Q: What does r2SCAN give for ZnInAsTe [R3m]?
A: The m<sub>e</sub>* is 0.05 m₀.

Q: What does PBEsol give for CuNbO3 [P21/c]?
A: The m<sub>e</sub>* is 1.23 m₀.

Q: What does PBEsol give for carbon dioxide (CO<sub>2</sub>) [C2]?
A: The m<sub>e</sub>* is 2.05 m₀.

Q: What does r2SCAN+D3(BJ) give for a sheet of MoReS4 [Pm] (1 layer) (remark: doubtful)?
A: The m<sub>e</sub>* is 1.21 m₀.

Task: estimate the LDA (VWN) result for a 2D sheet of germanium(II) selenide (GeSe) [R-3m] (3 monolayers).
Answer: m<sub>e</sub>* 0.27 m₀

Q: What does rVV10 give for a sheet of ScBi2SbTe6 [Pm] (1 layer) (remark: doubtful)?
A: The m<sub>e</sub>* is 0.18 m₀.

Task: estimate the PBEsol result for Na<sub>3</sub>Sr<sub>3</sub>AsPSb [P-6].
Answer: m<sub>e</sub>* 0.15 m₀

Q: What does rVV10 give for a 2D sheet of InSb<sub>3</sub>S<sub>6</sub> [Cmc2<sub>1</sub>] (2 monolayers)?
A: The m<sub>e</sub>* is 0.25 m₀.

Task: estimate the PBEsol result for InAl<sub>3</sub>P<sub>2</sub>Sb<sub>2</sub> [Cm] (remark: doubtful: the gap is so narrow that the bands may be inverted).
Answer: m<sub>e</sub>* 0.10 m₀

Task: estimate the rev-vdW-DF2 result for bismuth diselenide (BiSe<sub>2</sub>) [C2/m] (remark: doubtful).
Answer: m<sub>e</sub>* 0.20 m₀

Q: What does r2SCAN give for Li<sub>2</sub>Nb<sub>2</sub>Se<sub>3</sub>S [P3m1]?
A: The m<sub>e</sub>* is 0.56 m₀.

Task: estimate the SCAN+rVV10 result for CsRbH2BrCl3 [C2].
Answer: m<sub>e</sub>* 0.42 m₀